{"compound": "monoclinic C10H18O6Zn", "space_group": "P21/c, no. 14", "method": "r2SCAN+rVV10", "average volume of zinc atoms by Bader partitioning [Å^3]": 8.6, "average volume of hydrogen atoms by Bader partitioning [Å^3]": 5.4, "average volume of carbon atoms by Bader partitioning [Å^3]": 9.1, "average volume of oxygen atoms by Bader partitioning [Å^3]": 16.4}
{"compound": "Sr7TeI12", "space_group": "R-3", "method": "r2SCAN+rVV10", "NN Sr–I separation [Å]": 3.23, "NN Sr–Te separation [Å]": 3.34}
{"compound": "hexagonal europium indium phosphide (EuIn2P2)", "space_group": "P63/mmc, no. 194", "method": "r2SCAN+rVV10", "remark": "metallic, and in good metals electrons carry most of the heat", "Pugh ratio (K/G)": 1.63, "longitudinal speed of sound [km s⁻¹]": 4.34, "shear-wave speed c_s [km s⁻¹]": 2.52, "mean acoustic wave velocity [km s⁻¹]": 2.80, "characteristic Debye temperature Θ [K]": 284, "minimum lattice thermal conductivity [W m-1 K-1]": 0.61}
{"compound": "tetragonal PbSrBr2F2", "space_group": "P4mm, no. 99", "method": "r2SCAN meta-GGA", "⟨q_Bader⟩(Sr) [e]": 1.67, "⟨q_Bader⟩(Pb) [e]": 1.45, "⟨q_Bader⟩(Br) [e]": -0.72, "⟨q_Bader⟩(F) [e]": -0.84}
{"compound": "monoclinic ZnH6S4O16", "space_group": "P21/c, no. 14", "method": "r2SCAN+rVV10", "average volume of zinc atoms by Bader partitioning [Å^3]": 8.5, "average volume of hydrogen atoms by Bader partitioning [Å^3]": 1.3, "average volume of sulfur atoms by Bader partitioning [Å^3]": 3.5, "average volume of oxygen atoms by Bader partitioning [Å^3]": 15.8}
{"compound": "Li3Fe2Cl8", "space_group": "C2/m", "method": "r2SCAN+U", "orbital-resolved DOS at E_F for Fe 3d (eV⁻¹ per Fe atom)": 2.57, "orbital-resolved DOS at E_F for Cl 3p (eV⁻¹ per Cl atom)": 0.18}
{"compound": "cubic perovskite SnBaO3", "method": "r2SCAN meta-GGA", "first-order pressure coefficient of the electronic gap [meV/GPa]": 82.2, "calculated V(dE_g/dV) [eV]": -13.0, "calculated volume deformation potential of the minimum direct band gap [eV]": -12.7, "bulk modulus under hydrostatic loading [GPa]": 158, "measured": "bulk modulus 146 GPa (cubic, ceramic)"}
{"compound": "Fr2KInBr6", "space_group": "Fm-3m", "method": "r2SCAN+rVV10 shifted to the HSE06 gap", "optical absorption edge at 10 μm⁻¹ (direct transitions only) [eV]": 4.76, "α_direct at λ = 589 nm [per μm]": 0.00, "photovoltaic efficiency limit of a 0.5 μm film from direct optical transitions [%]": 0.0}